According to r2SCAN+D3(BJ), C3H3N7S3 (P-1) (under an applied pressure of 1.5 GPa) (remark: doubtful: the cell isn't fully relaxed) has a volume of 12.4 Å³/atom.